formula	symmetry	case	functional	remark	result
Mo3Si	Pm-3n	Co on Mo's site, rich limits set by the pure elements or spontaneous vacancies, ignoring other compounds	PBEsol on r²SCAN geometries	not checked against measurements	heat of solution of bulk cobalt at the Mo-rich limit 1.11 eV; heat of solution of bulk cobalt at the Si-rich limit 0.62 eV
Ti	P6₃/mmc	Pᵢ defect, lowest-energy site, P coordinated by 6 Ti, relative to gas-phase P2	r2SCAN	not checked against measurements	dissolution energy neglecting zero-point vibrations -2.12 eV; zero-point-corrected energy of solution ΔE_sol -2.07 eV
W₂C	P-31m	V_C–O complex, lowest-energy V_C site, O coordination: 4 W + 2 C, incl. E_f(V_C), μ_O from H₂O with H₂ released, μ_C from pure C	r²SCAN+rVV10 on rescaled r²SCAN geometries	not checked against measurements	dissolution energy neglecting zero-point vibrations 1.28 eV; energy of dissolution (r2SCAN ZPVE included) 1.10 eV
IrSi	Pnma	Y_Ir defect, chemical-potential range limited by precipitation of the pure elements or by vacancies forming spontaneously, without other compounds as competing phases	optB86b-vdW on r²SCAN geometries	not checked against measurements	heat of solution of bulk yttrium at the Ir-rich limit 0.76 eV; heat of solution of bulk yttrium at the Si-rich limit -0.54 eV
RuO₂	P4₂/mnm	Fᵢ defect, minimum-energy configuration, F uptake from F₂ gas	PBEsol on rescaled r²SCAN geometries	not checked against measurements; run without spin, though r2SCAN would give the crystal moments	dissolution energy neglecting zero-point vibrations 1.73 eV; energy of dissolution (r2SCAN ZPVE included) 1.77 eV
V2N	P-31m	Ag on N's site, the lowest of the inequivalent sites, rich limits set by the pure elements or spontaneous vacancies, ignoring other compounds	RPBE on r²SCAN geometries	not checked against measurements	heat of solution of bulk silver at the V-rich limit 5.58 eV; heat of solution of bulk silver at the N-rich limit 8.12 eV
HfB₂	P6/mmm	Os_Hf defect	r2SCAN	not checked against measurements; may not be converged with the cell's size	dissolution energy of Os with elemental bulk Os and Hf as reference states 5.50 eV
NbSi₂	P6₂22	Rh_Si defect, chemical-potential range limited by precipitation of the pure elements or by vacancies forming spontaneously, without other compounds as competing phases	RPBE on r²SCAN geometries	not checked against measurements	heat of solution of bulk rhodium at the Nb-rich limit 0.24 eV; heat of solution of bulk rhodium at the Si-rich limit 1.03 eV
VN	P-6m2	Ge_V defect, chemical-potential range limited by precipitation of the pure elements or by vacancies forming spontaneously, without other compounds as competing phases	optB86b-vdW on r²SCAN geometries	not checked against measurements	heat of solution of bulk germanium at the V-rich limit 5.54 eV; heat of solution of bulk germanium at the N-rich limit 2.81 eV
Al₂Pt	Fm-3m	V_Pt–I complex, I neighboring 8 Al, incl. Pt vacancy formation, μ_I from I2(g), μ_Pt from pure Pt	PBEsol on rescaled r²SCAN geometries	not checked against measurements	dissolution energy neglecting zero-point vibrations 2.98 eV; energy of dissolution (r2SCAN ZPVE included) 2.99 eV
Ti₅Si₃	P6₃/mcm	Brᵢ defect, energetically favored site, bromine surrounded by 6 Ti, supplied by HBr decomposition giving off H₂	RPBE on rescaled r²SCAN geometries	not checked against measurements	dissolution energy neglecting zero-point vibrations 0.80 eV; energy of dissolution (r2SCAN ZPVE included) 0.82 eV
TaB₂	P6/mmm	Au_B defect	RPBE on r²SCAN geometries	not checked against measurements	dissolution energy of Au with elemental bulk Au and B as reference states 4.11 eV
NiSi₂	Fm-3m	Ir_Si defect	r2SCAN	not checked against measurements; may not be converged with the cell's size	dissolution energy of Ir with elemental bulk Ir and Si as reference states -0.99 eV
additional molybdenum atom in the amorphous La₂Si₂O₇ matrix	-	in charge state +1, EF = (E_VBM + E_CBM)/2, averaged over the most favourable site per cell	HSE06 on r²SCAN geometries	not checked against measurements; a learned potential made the glass	formation energy with μ_Mo set to the energy of an isolated Mo atom -2.58 eV
Ni₃Si	Pm-3m	Re_Ni defect	RPBE on r²SCAN geometries	not checked against measurements	dissolution energy of Re with elemental bulk Re and Ni as reference states 1.50 eV
single Ag interstitial in a-C:H with 36% H content	-	in the 0 charge state, mean over the most stable site of each cell	r²SCAN+rVV10 on r²SCAN geometries	not checked against measurements; the glass is a bond-switching model; charge or spin leaves the guest in some cells; an electronic state is unsure	heat of solution relative to bulk Ag 2.02 eV; formation energy with μ_Ag set to the energy of an isolated Ag atom -1.16 eV
Ni2Al3	P-3m1	W on Al's site, the lowest of the inequivalent sites	RPBE on r²SCAN geometries	not checked against measurements	dissolution energy of W with elemental bulk W and Al as reference states 2.41 eV
a-ZnSnO₃	-	one H2O molecule, most favorable site in one cell, center to nearest glass atom 1.18 Å before insertion, shortest contact after insertion 1.39 Å for H–O	r²SCAN+rVV10	not checked against measurements; a learned potential made the glass; bonds of the glass change; for the intact gas, which may also react with the glass; the energy may include a settling of the glass	energy of solution from the gas phase (negative if energetically favourable) -0.59 eV; zero-point vibrational energy (ZPVE) correction to the solution energy 0.10 eV
TiSi	Pnma	Mg on Si's site, rich limits set by the pure elements or spontaneous vacancies, ignoring other compounds	r2SCAN	not checked against measurements	heat of solution of bulk magnesium at the Ti-rich limit 1.11 eV; heat of solution of bulk magnesium at the Si-rich limit 2.72 eV
Ag	Fm-3m	Al_Ag defect	optB86b-vdW on r²SCAN geometries	not checked against measurements	dissolution energy of Al, referenced to bulk Al -0.34 eV
AlTi₂N	P6₃/mmc	Re_Ti defect	r2SCAN	not checked against measurements	dissolution energy of Re with elemental bulk Re and Ti as reference states 2.33 eV
RuSi	Pm-3m	Pd on Ru's site, rich limits set by the pure elements or spontaneous vacancies, ignoring other compounds	PBEsol on r²SCAN geometries	not checked against measurements; may not be converged with the cell's size	heat of solution of bulk palladium at the Ru-rich limit 0.91 eV; heat of solution of bulk palladium at the Si-rich limit -0.01 eV
MoN	Pnma	Ir on Mo's site	RPBE on r²SCAN geometries	not checked against measurements; the perfect host can distort, which makes this less sure	dissolution energy of Ir with elemental bulk Ir and Mo as reference states 3.19 eV
additional rhodium atom in the amorphous La₂Si₂O₇ matrix	-	in charge state +3, EF = (E_VBM + E_CBM)/2, averaged over the most favourable site per cell	HSE06 on r²SCAN geometries	not checked against measurements; a learned potential made the glass	formation energy with μ_Rh set to the energy of an isolated Rh atom -1.31 eV